Calculations on a surface O atom (bonded to Si, and to C of the adsorbate; 2.2 Å below the adsorbate-free surface's top heavy atom) beside reacted MeCHO (inserted into a surface Si-O bond) on amorphous SiO2 with 4.1 OH per nm² (coverage 0.69 per nm²) with HSE06 ΔSCF on r2SCAN+rVV10 geometries (remark: its lab check passed, but had no case like this; one small patch, and a learned potential made the glass; the surface is metastable, as it has a lower form; other products may be lower) yield an O 1s binding energy (referenced to the vacuum level of the adsorbate-free surface, calibrated to one measured line) of 538.15 eV and an oxygen 1s core-electron binding energy shift (ΔCEBE) from the same level in the substrate of -0.02 eV.